Calculated properties

DD-PBE0 gives an O vacancy in amorphous In-Mg oxide (In:Mg = 5:1) (mean over sites, Fermi level at the conduction band minimum, against ½O2) (remark: a learned potential made the glass; not checked against measurements; some of its traps are shallow in r2SCAN, and may ionise in a larger cell) a formation energy (charge 0) of 3.33 eV. HSE06 gives S on Si's site next to interstitial H in diamond cubic Si (Fd-3m) (charge 0, spin 1/2, about C3v symmetry, nucleus: Si with 1 S at 2.33 Å and 3 Si at 2.34 to 2.35 Å, with the most spin, mean of 3 alike) (remark: the cell is far too small for this state) a net spin on the atom (in its Voronoi cell) of 0.086 electrons, a net s spin on the atom (in its PAW sphere) of 0.004 electrons, a net p spin on the atom (in its PAW sphere) of 0.025 electrons and a net d spin on the atom (in its PAW sphere) of 0.001 electrons. PBEsol on HSE06 geometries predicts that C on O's site next to Ga on Zr's site in monoclinic ZrO2 (P21/c) (charge +2, spin 1/2, on the O site with 3 Zr at a mean 2.09 Å, about C1 symmetry, nucleus: O with 1 C at 1.34 Å and 2 Zr at 2.10 to 2.40 Å, 1.34 Å from the atom with the most spin) has an isotropic ¹⁷O hyperfine coupling a of -4.47 MHz, an axial ¹⁷O hyperfine coupling b (A∥ = a + 2b) of -18.6 MHz, a quadrupole coupling eQVzz/h of ¹⁷O of -6.83 MHz and a net spin on the atom (in its Voronoi cell) of 0.112 electrons. HSE06 gives Si on La's site next to a vacancy of O in hexagonal La2O3 (P-3m1) (charge 0, spin 1/2, on the O site with 4 La at a mean 2.39 Å, about Cs symmetry, nucleus: La with 7 O at 2.33 to 2.77 Å, 3.85 Å from the atom with the most spin, mean of 2 alike) (remark: this charge is never the stable one) a net spin on the atom (in its Voronoi cell) of 0.004 electrons, a net d spin on the atom (in its PAW sphere) of 0.002 electrons and a net f spin on the atom (in its PAW sphere) of 0.001 electrons. G0W0@ωB97X-D3(BJ)//ωB97X-D3(BJ) predicts that gaseous ZnEt2(NMe3) (name: diethyl(trimethylamine)zinc) has a binding energy of occupied level 1 (counted from the highest, with levels of like energy grouped) of 8.0 eV. r2SCAN on HSE06 geometries gives Ti on Hf's site next to interstitial O in monoclinic HfO2 (P21/c) (charge -1, spin 1/2, about C1 symmetry, nucleus: Hf with 8 O at 2.05 to 2.33 Å, 2.12 Å from the atom with the most spin) (remark: this charge is never the stable one; the isotropic part lacks core polarization) an isotropic ¹⁷⁷Hf hyperfine coupling a of -24.8 MHz and an axial ¹⁷⁷Hf hyperfine coupling b (A∥ = a + 2b) of -0.59 MHz. HSE06 on r2SCAN geometries gives an In atom (with a share of the trapped electrons; neighbours O at 2.16, 2.19, 2.22 and 2.28 Å; nearest metal In at 2.95 Å; 2.94 Å from the defect) at interstitial H (charge -1; as a hydroxyl; nearest metals In at 2.4 Å, In at 2.5 Å, In at 2.7 Å, In at 2.9 Å and Ga at 3.2 Å) in amorphous InGaZnO_x (In/Ga/Zn molar ratio 10/1/1) (remark: such values missed their lab check, which had only other elements; a learned potential made the glass; it may ionize in a larger cell; metals trap two of the electrons, and in HSE06 such forms are almost never as stable as charge +1; includes a lasting rearrangement of the glass; the sign means little, as η is near 1) a quadrupole coupling C_Q of ¹¹⁵In of 98 MHz and a field-gradient asymmetry η of 0.84. DD-PBE0 gives interstitial hydrogen in amorphous indium tin zinc oxide (In:Sn:Zn = 1:1:1) (remark: a learned potential made the glass; leaves out levels buried in the valence band) a standard deviation over sites of the filled Kohn-Sham level of H (charge -1) of 0.20 eV. HSE06-D3(BJ)//r2SCAN+rVV10 predicts that the etch step CF3I(g) → CF3 (on 1 O) + I (on 2 Zn) (CF3I breaking its C-I bond) on bare wurtzite ZnO(10-10) (1.34 nm² cell) (remark: not checked against measurements) has an adsorption energy before reaction (negative if bound) of -0.96 eV and a reaction energy (from the separated reactants to the product) of -3.15 eV. HSE06 (partly with r2SCAN force constants) + T-matrix and Boltzmann transport predicts that Bi on Ga's site in wurtzite GaN (P63mc) (charge +2, no free-carrier scattering, averaged over directions) (remark: the same calculation in r2SCAN missed its lab check on dopants that give free carriers; the defect's scattering is probably a little low; from a small supercell, whose images affect the defect strongly) has a threshold defect concentration (lowering the lattice thermal conductivity at 300 K by 10%) of 3.3e+18 cm⁻³ and a threshold defect concentration (lowering the lattice thermal conductivity at 300 K by 50%) of 5.4e+19 cm⁻³. PBE0-D3(BJ) on r2SCAN+rVV10 geometries gives the reaction Si-O + H2S → Si-SH + H-O of one molecule with one Si-O bond in glassy phosphosilicate network of composition Si<sub>32</sub>P<sub>4</sub>O<sub>74</sub> with 0.125 P atoms per Si (site selected as typical, Si–O distance 1.61 Å, first shell of 4 O for the attacked Si and 2 Si for the leaving O, Si–O–Si = 158°) (remark: the same calculation in r2SCAN+rVV10 missed its lab check on reaction energies; the glass is a bond-switching model) a reaction energy (from the free gas and the empty glass, negative if favourable) of 0.88 eV. transition-state theory on r2SCAN+rVV10 with PBEsol's prefactor gives a single Hf adatom at an A step (with a square microfacet) of Ru(0001) (remark: this method missed its lab check on barriers; the slab's magnetism may be an artefact; the prefactor is assumed, and may be tenfold off) a rate per path of descending the step by exchange (25 °C) of 1.1e+06 s⁻¹, a rate per path of descending the step by exchange (100 °C) of 1.9e+07 s⁻¹, a rate per path of descending the step by exchange (250 °C) of 5e+08 s⁻¹ and a rate per path of descending the step by exchange (400 °C) of 3.1e+09 s⁻¹.